At the r2SCAN+rVV10 level, C6H10Cl2CuN14 (space group P2_1/c) shows a formation energy of 0.09 eV per atom.